Computed values

compound  symmetry  method  energy above hull [meV/atom]  cohesive energy [eV/atom]  density [g/cm³]  formation energy with spin-orbit coupling [eV/atom]
Na₂Sn₅Br₁₂  C2/m, monoclinic  r2SCAN+rVV10  68  2.94  4.16  -0.959